compound, symmetry, theory, volume [Å³ per atom]
Cd3Hg3S2Te4, Pm, DFT-r2SCAN, 32